DFT results

LDA run on monoclinic (P21/c) HfO2 with Si on 6.25% of the cation sites, clamped to the polar phase's (111) plane at -1% biaxial strain, in its own lowest orientation, one quasi-random Hf30Si2O64 cell (remark: not checked against measurements; the monoclinic phase is strongly distorted) finished: relative energy with respect to the ferroelectric Pca2_1 film = 0.5 meV per formula unit
HSE06 on r2SCAN+rVV10 geometries run on monoclinic P21/c HfO2 with 3.12% cation-site Ca doping and 1.56% of O sites vacant for charge compensation, epitaxial constraint: polar phase (001), biaxial strain +3%, orientation of lowest energy for this phase, 1 SQS, Hf31CaO63 (remark: not checked against measurements) finished: relative energy with respect to the ferroelectric Pca2_1 film = -119.1 meV per formula unit
LDA run on cerium-doped HfO2 in the polar Pca2_1 phase, Ce on 6.25% of cation sites, epitaxial constraint: polar phase (001), biaxial strain -2%, orientation of lowest energy for this phase, 1 SQS, Hf30Ce2O64 (remark: not checked against measurements) finished: relative energy with respect to the ferroelectric Pca2_1 film = -24.7 meV per formula unit
HSE06 on r2SCAN+rVV10 geometries run on HfO2 in the monoclinic P21/c phase, εxx = εyy = -3% referred to the polar phase's (011) plane, this phase's own lowest-energy orientation (remark: not checked against measurements) finished: relative energy with respect to the ferroelectric Pca2_1 film = -144.2 meV per formula unit